Simulation summary

According to DFT (LDA), hexagonal NbMo<sub>3</sub>C<sub>2</sub>N<sub>2</sub> in P-6m2 has a density of states within about 0.4 eV of the Fermi energy of 0.271 states/eV per atom.
At the OFR2 level, a neutral Rh monovacancy in rhombohedral La<sub>2</sub>Rh<sub>3</sub>Ge (lanthanum rhodium germanide) in R-3m (24-atom simulation cell) shows a density of states within about 0.4 eV of the Fermi energy of 0.582 states/eV per atom.
According to r2SCAN+D3(BJ)-ATM, orthorhombic La<sub>2</sub>NTe in Cccm has a density of states within about 0.4 eV of the Fermi energy of 0.511 states/eV per atom.
According to DFT (LDA), a neutral native Zn interstitial in tetragonal Zn<sub>3</sub>GeSb<sub>4</sub> in I-42m (32-atom simulation cell) has a density of states within about 0.4 eV of the Fermi energy of 0.383 states/eV per atom.
At the r2SCAN+SOC level, tetragonal Y<sub>4</sub>CS<sub>3</sub> in I4/mmm shows a density of states within about 0.4 eV of the Fermi energy of 0.290 states/eV per atom.
According to DFT-r2SCAN, a neutral Fe vacancy in ScFe4Si2 in P42/mnm (28-atom cell) (remark: doubtful: it relaxed to a cell whose proportions differ from the given one's by over 8%) has a density of states within about 0.4 eV of the Fermi energy of 0.588 states/eV per atom, a spin polarization around the Fermi energy of -20.62 %, a net magnetic moment of the simulation cell (spin only) of 33.38 Bohr magnetons and a maximum local spin moment of 2.665 Bohr magnetons.
At the TM level, a neutral Cu monovacancy in tetragonal intermetallic YCu<sub>4</sub>Zn<sub>2</sub> in I4/mmm (28-atom simulation cell) shows a density of states within about 0.4 eV of the Fermi energy of 0.438 states/eV per atom.
At the optB88-vdW level, tetragonal TaV<sub>2</sub>W<sub>2</sub>Si<sub>10</sub> (tantalum vanadium tungsten silicide) in I4/mmm shows a density of states within about 0.4 eV of the Fermi energy of 0.289 states/eV per atom.
At the DFT-r2SCAN level, Pb substituting for Sn in Ta6CoSn2 in P31m (1 in 6) shows a density of states within about 0.4 eV of the Fermi energy of 0.586 states/eV per atom.
At the AM05 level, hcp Al in P63/mmc shows a density of states within about 0.4 eV of the Fermi energy of 0.435 states/eV per atom.
According to DFT-PBEsol, Pb substituting for Mg in MgTi2Sn in P4/mmm (1 in 8) has a density of states within about 0.4 eV of the Fermi energy of 0.976 states/eV per atom.
At the r2SCAN+SOC level, orthorhombic ordered NbAs<sub>0.375</sub>P<sub>0.625</sub> in Cmm2 shows a density of states within about 0.4 eV of the Fermi energy of 0.244 states/eV per atom.
According to DFT-PBEsol, a neutral N monovacancy (site 5 of 6) in trigonal HfZrTi<sub>4</sub>N<sub>6</sub> (hafnium zirconium titanium nitride) in P3m1 (48-atom simulation cell) has a density of states within about 0.4 eV of the Fermi energy of 0.385 states/eV per atom.
At the DFT-PBEsol level, tetragonal intermetallic VCuGa<sub>2</sub> in P4/mmm shows a density of states within about 0.4 eV of the Fermi energy of 0.437 states/eV per atom.
At the DFT-r2SCAN level, hexagonal Hf<sub>4</sub>ZnSnN<sub>2</sub> (hafnium zinc tin nitride) in P-6m2 shows a density of states within about 0.4 eV of the Fermi energy of 0.331 states/eV per atom.
According to HISS, neutral N at an interstitial site in trigonal K<sub>3</sub>ZrNb<sub>2</sub>O<sub>9</sub> (potassium zirconium niobium oxide) in P-3m1 (30-atom simulation cell) (remark: doubtful: the average over energy may be far from the value at the Fermi level itself, and can even change the other way) has a density of states within about 0.4 eV of the Fermi energy of 0.090 states/eV per atom.